Task: estimate the PBEsol result for ZrTi2PdSi4 (space group Pmmm).
Answer: electronic density of states near the Fermi level (within about 0.2 eV) 0.635 states/eV per atom

Q: What does LDA give for ReNbTe4 (space group P-6m2) (at 4 GPa)?
A: The electronic density of states near the Fermi level (within about 0.2 eV) is 0.808 states/eV per atom.